Computed values

r2SCAN+SOC gives Rb(001) (space group I4/mmm) (slab thickness = 21.3 Å) a density of states within about 0.2 eV of the Fermi energy of 0.928 states/eV per atom. optB88-vdW predicts that the (110) surface of Pt2Au (space group I4/mmm) (9.9 Å film) has a density of states within about 0.2 eV of the Fermi energy of 1.359 states/eV per atom.